[r2SCAN] TiVN (space group P21/c): E_form = -1.27 eV/atom
[HSE06] ordered In0.4Al0.6Sb (space group Imm2, #44): E_form = -0.26 eV/atom
[r2SCAN] Cr3Mo5N8 (space group P3m1, #156): E_form = -0.48 eV/atom
[HSE06] CoRu4Mo (space group P-6m2, #187) (remark: doubtful: it includes the strain energy of another functional's geometry): E_form = 0.15 eV/atom
[r2SCAN] AlGa2La4 (space group R-3m, #166): E_form = -0.44 eV/atom
[r2SCAN+rVV10] Ni6MgGe6 (space group P6/mmm, #191): E_form = -0.24 eV/atom
[PBEsol+D3] AsSe2 (space group C2/m) (remark: doubtful: it includes the strain energy of another functional's geometry): E_form = -0.04 eV/atom
[revTPSS] Ba3As2Bi (space group P-62m) (remark: doubtful: it includes the strain energy of another functional's geometry): E_form = -1.05 eV/atom
[r2SCAN+D3(BJ)-ATM+SOC] In3Au (space group Pmmn, #59) (remark: doubtful: it includes the strain energy of another functional's geometry): E_form = -0.15 eV/atom
[PET-OMat-S (machine-learned potential)] Co5MoCr2 (space group Cmmm, #65): E_form = 0.09 eV/atom
[PET-MAD-S 1.6 (machine-learned potential)] Pb2K3Cl8 (space group P-1, #2): E_form = -1.65 eV/atom
[PBEsol+D3] Li2H6SO3 (space group Amm2, #38) (remark: doubtful: it includes the strain energy of another functional's geometry): E_form = -1.25 eV/atom
[LDA] molybdenum monoboride (space group Pnma, #62) (remark: doubtful: it includes the strain energy of another functional's geometry): E_form = -0.51 eV/atom; vs observed: MoB (phase not stated): formation enthalpy = -88 kJ/mol
[LDA] AuCdTi2 (space group P2_1/m, #11) (remark: doubtful: it includes the strain energy of another functional's geometry): E_form = -0.25 eV/atom
[PBEsol] SrRhAs (space group P63/mmc): E_form = -0.79 eV/atom
[HSE06] YCuSi3 (space group P2/m) (remark: doubtful: it includes the strain energy of another functional's geometry): E_form = -0.45 eV/atom
[MACE-MPA-0 (machine-learned potential)] CuPd2Zr (space group Pmmn, #59): E_form = -0.61 eV/atom
[vdW-DF-cx] yttrium indate (space group Pnma, #62) (remark: doubtful: it includes the strain energy of another functional's geometry): E_form = -2.72 eV/atom
[optB88-vdW] Ir2TaScCa (space group I-4m2, #119) (remark: doubtful: it includes the strain energy of another functional's geometry): E_form = -0.69 eV/atom
[r2SCAN+SOC] Y2Pt2In3 (space group C2/m) (remark: doubtful: it includes the strain energy of another functional's geometry): E_form = -0.91 eV/atom
[PBEsol] Ba2VS4 (space group I4/mmm): E_form = -1.64 eV/atom
[TM] BiLa3O3 (space group C2/m, #12) (remark: doubtful: it includes the strain energy of another functional's geometry): E_form = -2.85 eV/atom
[HSE06] SnGa3IrScY2Ge (space group Pm, #6): E_form = -0.87 eV/atom
[GAM] Ca6Sc2N2BiSb3 (space group C2, #5): E_form = -0.67 eV/atom